DFT results

Task: estimate the r²SCAN result for In<sub>2</sub>Al<sub>4</sub>As<sub>5</sub>Bi (P3m1, no. 156) (remark: doubtful: the gap is so narrow that the bands may be inverted).
Answer: electron effective mass 0.07 m₀

Q: What does r²SCAN give for Mg<sub>2</sub>AgBr<sub>5</sub> (Cmcm, no. 63)?
A: The ΔH<sub>f</sub> is -1.40 eV per atom.

Task: estimate the r²SCAN result for Cu<sub>7</sub>Cd (Fm-3m, no. 225) (at a pressure of 20 GPa).
Answer: cell volume per atom 11.3 Å³/atom

Q: What does CHGNet 0.3.0 (machine-learned potential) give for Mo<sub>7</sub>Co<sub>6</sub> (R-3m, no. 166) (+1.5% uniaxial strain parallel to [1-100])?
A: The cell volume per atom is 13.3 Å³/atom.

Q: What does GGA-PBEsol give for MgPbMn<sub>2</sub>Te<sub>4</sub> (R3m, no. 160) (remark: not the ground state)?
A: The net magnetic moment μ is 1.24 μ_B/atom.

Q: What does SCAN+rVV10 give for Cr<sub>6</sub>FePt<sub>5</sub> (Immm, no. 71) (remark: doubtful: it includes the strain energy of another functional's geometry)?
A: The ΔH<sub>f</sub> is -0.33 eV per atom.

Q: What does GGA-PBEsol give for HfV<sub>2</sub>C<sub>2</sub> (R-3m, no. 166) (-1.5% uniaxial strain parallel to [11-20])?
A: The near-Fermi-level density of states (DOS, window half-width ≈ 0.2 eV) is 0.410 states/eV per atom, the strain energy is 2.957 meV atom⁻¹ and the σ<sub>uniaxial</sub> (tensile > 0) is -5.724 GPa.

In the lab, unstrained Bi2S3 (Pnma) shows a density of 6.73 g/cm³.
Q: What does r²SCAN give for Bi<sub>2</sub>S<sub>3</sub> (Pccn, no. 56) ((001) in-plane biaxial strain of +2.4%)?
A: The unit-cell edge length a is 5.754 Å, the cell parameter along the b axis is 16.13 Å, the unit cell dimension c is 6.606 Å, the mass per unit volume is 5.569 g cm⁻³, the average distance from each atom to its closest neighbor is 2.585 Å and the shortest Bi–X distance (X in the first shell) is 2.569 Å.

Q: What does HSE give for LiScRhPt (F-43m) (remark: without LO-TO splitting)?
A: The highest Γ-point phonon frequency is 400 cm-1.

Q: What does HSE give for SrZrO<sub>3</sub> (Cmcm, no. 63) (at a pressure of 2.5 GPa)?
A: The calculated bandgap is 5.13 eV.

Q: What does r²SCAN give for Mo<sub>3</sub>CAs (Cmcm, no. 63) ((001) in-plane biaxial strain of +1.5%)?
A: The unit-cell edge length a is 3.179 Å, the cell parameter along the b axis is 11.10 Å, the unit cell dimension c is 7.868 Å, the mass per unit volume is 8.963 g cm⁻³, the average distance from each atom to its closest neighbor is 2.197 Å and the shortest Mo–X distance (X in the first shell) is 2.044 Å.

Task: estimate the HSE06+D3 result for C4H6O2 (P21/c) (at 1.5 GPa).
Answer: calculated bandgap 6.75 eV